DFT results

Calculations on an unsupported monoclinic θ-Al2O3(001) film (C2/m, 6 cation layers) (indexed using lattice parameters 11.8, 2.9 and 5.6 Å, 2×1 simulation cell, 2 H2O per 34 Å² added to each of the two surfaces) with one-shot HSE06 on r²SCAN+rVV10 orbitals and geometries (remark: not checked against measurements; sensitive to the arrangement of H) yield a shift in bulk-based ionization potential from the bare-slab value (averaged over both surfaces) of -3.18 eV. With one-shot HSE06 on r²SCAN+rVV10 orbitals and geometries, we obtain for a substrate-free Hf0.5Zr0.5O2 film 6 cation layers thick, cut parallel to the (001) plane of the monoclinic P21/c crystal (alternating Hf and Zr planes, 3 H2O adsorbed per 27 Å² cell on each surface) (remark: not checked against measurements; some molecules are loosely bound and turn easily; sensitive to the arrangement of H) a shift in bulk-based ionization potential from the bare-slab value (averaged over both surfaces) of -1.13 eV. Calculations on a slab model of the orthorhombic Pca21 ZrO2 (101) surface (free-standing, 8 cation layers) (polar axis: c, biaxial strain: +1.5%, adsorbates per 38 Å² cell: 1 OH⁻ (positive face) + 1 H⁺ (negative face)) with r²SCAN+rVV10 (remark: not checked against measurements; the bare film is only metastable; sensitive to the arrangement of H) yield a shift in bulk-based ionization potential from the bare-slab value (averaged over both surfaces) of 0.08 eV.